Calculated properties

Cd3Zn5S2Te6 (Cm), neutral O interstitial, 32-atom cell, from the pure elements by GGA-PBEsol → ΔEf -0.71 eV
yttrium scandium gallium nitride (YSc2Ga3N6) (C2/m), neutral V_N (site 2 of 2), relative to the pure elements, supercell of 36 atoms by r²SCAN → ΔEf 3.67 eV
intermetallic Ba3LaAu4 (P4/mmm), neutral La_Ba (8-fold site), relative to the pure elements, supercell of 32 atoms by vdW-DF (remark: doubtful: it includes the strain energy of another functional's geometry) → ΔEf 0.23 eV
chromium manganese oxide (Cr3Mn3O8) (C2/m), neutral V_Mn (4-fold site), relative to the pure elements, supercell of 28 atoms by r²SCAN (remark: not the ground state) → ΔEf 3.05 eV
CHf8N7 (P2/m), neutral V_N (site 4 of 5), relative to the pure elements, supercell of 32 atoms by PET-OMAD-S (machine-learned potential) → ΔEf 3.51 eV
intermetallic RuPtNi2Al4 (P4mm), neutral V_Al (next to 6 Al, 4 Ni and 4 Pt), relative to the pure elements, supercell of 32 atoms by PET-OMat-S (machine-learned potential) → ΔEf 1.90 eV
ScRh3B4 (P63/m), neutral Rh vacancy, 32-atom cell, from the pure elements by PET-OMAD-S (machine-learned potential) → ΔEf 3.42 eV
Al6As6GaSb (Cm), neutral V_As (site 4 of 6), relative to the pure elements, supercell of 42 atoms by HSE (remark: doubtful: it includes the strain energy of another functional's geometry) → ΔEf 4.06 eV
TiW3N4 (Imm2), neutral N vacancy (next to 2 Ti and 4 W), 32-atom cell, from the pure elements by r²SCAN → ΔEf 2.21 eV
calcium scandium selenide (CaScSe2) (P4/nmm), neutral V_Se (next to 5 Ca and 1 Sc), relative to the pure elements, supercell of 32 atoms by GGA-PBEsol → ΔEf 4.13 eV
intermetallic Mg14InBi (P4/mmm), neutral Bi_Mg (site 3 of 5), relative to the pure elements, supercell of 32 atoms by r²SCAN → ΔEf 0.35 eV
ordered Cs2.5K0.5Bi (P-6m2), neutral K_Cs (next to 3 Bi and 6 Cs), relative to the pure elements, supercell of 32 atoms by r2SCAN+D4 → ΔEf -0.13 eV
SrAuBi (P63mc), neutral Bi vacancy, 24-atom cell, from the pure elements by LDA (remark: doubtful: it includes the strain energy of another functional's geometry) → ΔEf 2.41 eV
lanthanum yttrium arsenide (LaY3As4) (Cmmm), neutral V_As (next to 2 La and 4 Y), relative to the pure elements, supercell of 48 atoms by HSE (remark: doubtful: it includes the strain energy of another functional's geometry) → ΔEf 3.43 eV
Sn8Ge7Si (P3m1), neutral Sn interstitial, 48-atom cell, from the pure elements by r2SCAN+SOC (remark: doubtful: it includes the strain energy of another functional's geometry) → ΔEf 2.29 eV
Hf2Se4Te2Ti, neutral V_Hf (next to 3 Se and 3 Te) in a sheet, relative to the pure elements, supercell of 27 atoms by LDA (remark: doubtful: it includes the strain energy of another functional's geometry) → ΔEf 5.07 eV